PBEsol predicts that Ta4 cluster on Rh(111) (lowest form found, unreacted with the surface) (remark: the same calculation in r2SCAN+rVV10 missed its lab check) has a binding energy per atom against isolated adatoms (positive if bound) of -0.26 eV, an energy to detach one atom as an isolated adatom of -0.21 eV, an energy per atom relative to the bulk metal of 0.49 eV, a binding energy per atom against free atoms (positive if bound) of 8.44 eV and an energy to split into adsorbed clusters of 2 and 2 atoms of -0.19 eV.
HSE06 gives Ga on Ge's site next to S on Ge's site in diamond-cubic Ge (space group Fd-3m) (at the measured lattice, charge 0, spin 1/2, about C3v symmetry, nucleus: Ge with 4 Ge at 2.45 to 2.46 Å, 3.94 Å from the atom with the most spin, mean of 6 alike) (remark: the cell is far too small for this state; sensitive to the k-mesh) a net spin on the atom (in its Voronoi cell) of 0.016 electrons, a net s spin on the atom (in its PAW sphere) of 0.005 electrons, a net p spin on the atom (in its PAW sphere) of 0.003 electrons and a net d spin on the atom (in its PAW sphere) of 0.001 electrons.
r²SCAN+rVV10 gives the etch step *GeBr2 + HBr(g) → *GeBr2-Br + H (on 1 O) (HBr splitting its H-Br bond; once the site has reacted with 2 HBr) on adsorbate-free rutile GeO₂(110) (1.07 nm² cell) (remark: sensitive to the slab's thickness) a highest occupied level of the slab (before the step, relative to vacuum) of -7.39 eV, a lowest unoccupied level of the slab (before the step, relative to vacuum) of -5.17 eV and a change in the cell's outward dipole (at the transition state, from the surface before the step) of -0.31 e Å.
r²SCAN on r²SCAN+rVV10 geometries predicts that a surface O atom (bonded to 2 Al, and to Si of the adsorbate; level with the adsorbate-free surface's top heavy atom; one of 2 alike) beside the adsorbed product of the step O-H* + O-SiH3* → (O)2SiH2* + H2 (earlier: SiH3(NiPr2) binds at O-H and loses NiPr2 as HNiPr2) on hydroxylated α-Al2O3(0001), with 15.3 bridging OH per nm² (coverage 0.73 per nm²) (remark: the product may have lower forms) has a Bader charge of O (ground state) of -1.65 e, a Bader charge of O (with the core hole, counting its charge) of -0.94 e and a range of the initial-state O 1s shifts over the like atoms (highest less lowest) of 0.13 eV.